Calculations on a Zn atom (bonded to 4 O; 2.46 Å from the defect) at interstitial H (charge -1; as H on metal; nearest metals Zn at 1.7 Å, In at 1.8 Å, Zn at 2.5 Å, In at 2.8 Å and Zn at 3.3 Å) in amorphous In-Zn oxide (In:Zn = 1:1) with r²SCAN (remark: such values missed their lab check; a learned potential made the glass; usually not the lowest form at this charge; the sign means little, as η is near 1) yield a nuclear quadrupole coupling constant C_Q of ⁶⁷Zn of -18.5 MHz and an electric-field-gradient (EFG) asymmetry η of 0.93.
With r²SCAN, we obtain for a Zn atom (neighbours O at 1.90, 1.93 and 1.96 Å; nearest metal Zn at 2.83 Å; 2.27 Å from the defect) at an O vacancy (charge +2; the missing O was bonded to 1 In and 3 Zn; nearest metals Zn at 2.1 Å, In at 2.2 Å, Zn at 2.3 Å, Zn at 2.4 Å and In at 3.4 Å) in amorphous In-Zn mixed oxide with a molar In-to-Zn ratio of 1:3 (remark: such values missed their lab check; a learned potential made the glass; includes a lasting rearrangement of the glass) a nuclear quadrupole coupling constant C_Q of ⁶⁷Zn of 48.8 MHz and an electric-field-gradient (EFG) asymmetry η of 0.19.
With r²SCAN, we obtain for a Zn atom (bonded to 4 O at 1.91 to 2.01 Å) (the higher in coupling of 2 such) in amorphous In-Zn mixed oxide with a molar In-to-Zn ratio of 1:5 (defect-free, quenched sample 2) (remark: such values missed their lab check; a learned potential made the glass) a nuclear quadrupole coupling constant C_Q of ⁶⁷Zn of 15.3 MHz and an electric-field-gradient (EFG) asymmetry η of 0.81.
Calculations on a Zn atom (bonded to 4 O at 1.92 to 2.07 Å) in low-density amorphous InGaZnO₄ (4.75 g/cm³) (defect-free, quenched sample 4) with HSE06 on r2SCAN geometries (remark: such values missed their lab check; a learned potential made the glass) yield a nuclear quadrupole coupling constant C_Q of ⁶⁷Zn of 33.3 MHz.
With r2SCAN with semicore states, we obtain for a Zn atom (bonded to 4 O at 1.89 to 2.04 Å) in a-InGaZnO (In:Ga:Zn = 4:2:3) (defect-free, quenched sample 1) (remark: such values missed their lab check; a learned potential made the glass) a nuclear quadrupole coupling constant C_Q of ⁶⁷Zn of 19.4 MHz.
With HSE06 on r2SCAN geometries, we obtain for a Zn atom (bonded to 3 O and 1 H; to 4 O without the defect; 1.74 Å from the defect) at an O vacancy holding one H (charge +1; as H on metal; the missing O was bonded to 1 Ga and 3 Zn; nearest metals Zn at 1.5 Å, Zn at 2.1 Å, Zn at 2.1 Å, Ga at 2.4 Å and Zn at 3.4 Å) in amorphous Ga-Zn mixed oxide with a molar Ga-to-Zn ratio of 1:5 (remark: such values missed their lab check; a learned potential made the glass) a nuclear quadrupole coupling constant C_Q of ⁶⁷Zn of 16.5 MHz.
Calculations on a Zn atom (bonded to 4 O; 3.44 Å from the defect) at an O vacancy holding one H (charge +1; as H on metal; the missing O was bonded to 3 Ga and 1 Zn; nearest metals Ga at 1.8 Å, Ga at 2.2 Å, Ga at 2.3 Å, Zn at 2.3 Å and Ga at 2.9 Å) in a-InGaZnO (In:Ga:Zn = 1:3:2) with LAK on r2SCAN geometries (remark: such values missed their lab check; a learned potential made the glass) yield a nuclear quadrupole coupling constant C_Q of ⁶⁷Zn of 43.9 MHz.
Calculations on a Zn atom (bonded to 5 O; 2.94 Å from the defect) at an O vacancy (charge +2; the missing O was bonded to 2 In, 1 Ga and 1 Zn; nearest metals In at 2.4 Å, In at 2.5 Å, Zn at 2.6 Å, Ga at 2.8 Å and Zn at 2.9 Å) in amorphous In-Ga-Zn oxide (In:Ga:Zn = 2:1:3) with LAK on r2SCAN geometries (remark: such values missed their lab check; a learned potential made the glass) yield a nuclear quadrupole coupling constant C_Q of ⁶⁷Zn of 12.7 MHz.
With r²SCAN, we obtain for a Zn atom (bonded to 4 O at 1.91 to 2.10 Å) in a-InGaZnO (In:Ga:Zn = 1:1:2) (defect-free, quenched sample 1) (remark: such values missed their lab check; a learned potential made the glass) a nuclear quadrupole coupling constant C_Q of ⁶⁷Zn of 23.5 MHz and an electric-field-gradient (EFG) asymmetry η of 0.43.
With r2SCAN with semicore states, we obtain for a Zn atom (bonded to 5 O at 1.96 to 2.34 Å) in amorphous In-Zn mixed oxide with a molar In-to-Zn ratio of 1:2 (defect-free, quenched sample 2) (remark: such values missed their lab check; a learned potential made the glass) a nuclear quadrupole coupling constant C_Q of ⁶⁷Zn of -18.0 MHz.
With r²SCAN, we obtain for a Zn atom (neighbours O at 1.96, 2.00, 2.07, 2.14 and 2.15 Å; nearest metal In at 2.96 Å; 2.23 Å from the defect) at an O vacancy (charge +2; the missing O was bonded to 2 In, 1 Ga and 1 Zn; nearest metals Zn at 2.2 Å, Ga at 2.4 Å, In at 2.4 Å, In at 2.6 Å and Zn at 3.5 Å) in a-InGaZnO (In:Ga:Zn = 2:1:1) (remark: such values missed their lab check; a learned potential made the glass) a nuclear quadrupole coupling constant C_Q of ⁶⁷Zn of 20.1 MHz and an electric-field-gradient (EFG) asymmetry η of 0.81.
Calculations on a Zn atom (bonded to 4 O at 1.88 to 2.05 Å) in amorphous In-Zn mixed oxide with a molar In-to-Zn ratio of 2:1 (defect-free, quenched sample 1) with HSE06 on r2SCAN geometries (remark: such values missed their lab check; a learned potential made the glass; the sign means little, as η is near 1) yield a nuclear quadrupole coupling constant C_Q of ⁶⁷Zn of 21.2 MHz.
Calculations on a Zn atom (bonded to 4 O; 2.64 Å from the defect) at interstitial H (charge +1; as a hydroxyl; nearest metals Ga at 2.5 Å, Ga at 2.5 Å, Zn at 2.6 Å, Zn at 2.9 Å and Ga at 3.1 Å) in amorphous Ga-Zn oxide (Ga:Zn = 5:1) with HSE06 on r2SCAN geometries (remark: such values missed their lab check; a learned potential made the glass) yield a nuclear quadrupole coupling constant C_Q of ⁶⁷Zn of -17.9 MHz.
With r²SCAN, we obtain for a Zn atom (bonded to 4 O; to 5 O without the defect; 3.94 Å from the defect) at interstitial H (charge -1; as H on metal; nearest metals Zn at 1.7 Å, In at 1.8 Å, In at 2.7 Å, Zn at 3.3 Å and In at 3.4 Å) in a-InGaZnO (In:Ga:Zn = 1:3:6) (remark: such values missed their lab check; a learned potential made the glass; usually not the lowest form at this charge; the sign means little, as η is near 1) a nuclear quadrupole coupling constant C_Q of ⁶⁷Zn of 17.8 MHz and an electric-field-gradient (EFG) asymmetry η of 0.92.
With r²SCAN, we obtain for a Zn atom (bonded to 4 O; 3.33 Å from the defect) at an O vacancy holding one H (charge -1; as H on metal; the missing O was bonded to 1 Ga and 3 Zn; nearest metals Zn at 1.5 Å, Zn at 1.6 Å, Zn at 1.8 Å, Zn at 2.0 Å and Zn at 3.3 Å) in amorphous Ga-Zn mixed oxide with a molar Ga-to-Zn ratio of 1:2 (remark: such values missed their lab check; a learned potential made the glass; metals trap two of the electrons, and in HSE06 such forms are almost never as stable as charge +1) a nuclear quadrupole coupling constant C_Q of ⁶⁷Zn of 12.3 MHz and an electric-field-gradient (EFG) asymmetry η of 0.69.
Calculations on a Zn atom (bonded to 4 O at 1.92 to 2.03 Å) in a-InGaZnO (In:Ga:Zn = 2:2:1) (defect-free, quenched sample 8) with r²SCAN (remark: such values missed their lab check; a learned potential made the glass) yield a nuclear quadrupole coupling constant C_Q of ⁶⁷Zn of 15.9 MHz and an electric-field-gradient (EFG) asymmetry η of 0.41.
With LAK on r2SCAN geometries, we obtain for a Zn atom (bonded to 4 O at 1.87 to 2.02 Å) in amorphous Ga-Zn mixed oxide with a molar Ga-to-Zn ratio of 1:1 (defect-free, quenched sample 1) (remark: such values missed their lab check; a learned potential made the glass) a nuclear quadrupole coupling constant C_Q of ⁶⁷Zn of -18.2 MHz.
Calculations on a Zn atom (bonded to 4 O; 3.13 Å from the defect) at interstitial H (charge -1; as H on metal; nearest metals Zn at 1.6 Å, Zn at 2.0 Å, Zn at 2.5 Å, Zn at 2.7 Å and Zn at 3.1 Å) in a-InGaZnO (In:Ga:Zn = 1:1:4) with LAK on r2SCAN geometries (remark: such values missed their lab check; a learned potential made the glass; usually not the lowest form at this charge) yield a nuclear quadrupole coupling constant C_Q of ⁶⁷Zn of -18.0 MHz.
With r²SCAN, we obtain for a Zn atom (with a share of the trapped electrons; neighbours O at 1.95, 1.98 and 2.11 Å; nearest metal Ga at 2.38 Å; 1.71 Å from the defect) at an O vacancy (charge 0; the missing O was bonded to 2 In, 1 Ga and 1 Zn; nearest metals Ga at 1.7 Å, Zn at 1.7 Å, In at 2.5 Å, In at 3.0 Å and Ga at 3.5 Å) in a-InGaZnO (In:Ga:Zn = 5:1:3) (remark: such values missed their lab check; a learned potential made the glass) a nuclear quadrupole coupling constant C_Q of ⁶⁷Zn of 19.7 MHz and an electric-field-gradient (EFG) asymmetry η of 0.38.
Calculations on a Zn atom (bonded to 4 O at 1.92 to 2.06 Å) in a-InGaZnO (In:Ga:Zn = 10:1:1) (defect-free, quenched sample 4) with HSE06 on r2SCAN geometries (remark: such values missed their lab check; a learned potential made the glass) yield a nuclear quadrupole coupling constant C_Q of ⁶⁷Zn of 17.7 MHz.
With LAK on r2SCAN geometries, we obtain for a Zn atom (bonded to 4 O; 2.50 Å from the defect) at interstitial H (charge +1; as a hydroxyl; nearest metals Ga at 2.5 Å, Zn at 2.5 Å, In at 3.0 Å, Ga at 3.4 Å and In at 3.4 Å) in a-InGaZnO (In:Ga:Zn = 1:4:1) (remark: such values missed their lab check; a learned potential made the glass) a nuclear quadrupole coupling constant C_Q of ⁶⁷Zn of 23.4 MHz.
Calculations on a Zn atom (bonded to 5 O at 1.97 to 2.10 Å) in a-InGaZnO (In:Ga:Zn = 5:1:6) (defect-free, quenched sample 4) with HSE06 on r2SCAN geometries (remark: such values missed their lab check; a learned potential made the glass; the sign means little, as η is near 1) yield a nuclear quadrupole coupling constant C_Q of ⁶⁷Zn of 21.5 MHz.